Relaxed structures from a DFT study of the hcp Ru(0001) / 3.5 H atoms per nm² / hcp Ru(0001) junction

They can include metastable forms and reference structures, such as a clean host or a free molecule. Learned potentials proposed many of the starting structures, and made any amorphous part.

One of the parted halves (HRu54), relaxed in r2SCAN with the first 18 atoms held:
55
Lattice="8.113 0 0 -4.0565 7.0261 0 0 0 33" pbc="T T F"
Ru -0.001 1.563 23.582
Ru 2.704 1.563 23.582
Ru 5.408 1.563 23.582
Ru -1.353 3.905 23.582
Ru 1.351 3.905 23.582
Ru 4.056 3.905 23.582
Ru -2.705 6.247 23.582
Ru -0.001 6.247 23.582
Ru 2.704 6.247 23.582
Ru -0.001 0.002 25.713
Ru 2.704 0.002 25.713
Ru 5.408 0.002 25.713
Ru -1.353 2.344 25.713
Ru 1.351 2.344 25.713
Ru 4.056 2.344 25.713
Ru -2.705 4.686 25.713
Ru -0.001 4.686 25.713
Ru 2.704 4.686 25.713
H -1.352 5.472 14.041
Ru 0.007 1.568 15.135
Ru 2.704 1.574 15.138
Ru 5.4 1.568 15.136
Ru -1.353 3.895 15.113
Ru 1.362 3.899 15.139
Ru 4.046 3.899 15.139
Ru 2.703 6.24 15.136
Ru -2.714 6.25 15.114
Ru 0.008 6.25 15.114
Ru 2.704 0.001 17.169
Ru 5.416 0.008 17.18
Ru 8.104 0.008 17.179
Ru 1.349 2.342 17.179
Ru 4.058 2.342 17.179
Ru 6.76 2.336 17.179
Ru -2.704 4.686 17.169
Ru -0.001 4.686 17.169
Ru 2.704 4.689 17.179
Ru 0.001 1.566 19.317
Ru 2.704 1.564 19.308
Ru 5.407 1.566 19.318
Ru -1.353 3.906 19.306
Ru 1.351 3.907 19.308
Ru 4.057 3.907 19.308
Ru -2.706 6.249 19.304
Ru 0 6.249 19.305
Ru 2.704 6.248 19.317
Ru 0.001 0.001 21.466
Ru 2.704 0 21.463
Ru 5.407 0.001 21.466
Ru -1.353 2.346 21.466
Ru 1.352 2.344 21.467
Ru 4.055 2.344 21.467
Ru -2.703 4.687 21.464
Ru -0.003 4.687 21.464
Ru 2.704 4.685 21.467
